Computed values

[r2SCAN+U] triclinic PtVO₃ (space group P1̄): largest atomic moment = 0.84 μB, magnetisation = 0.00 T, lead of parallel spins over the best other order = -2 meV per magnetic atom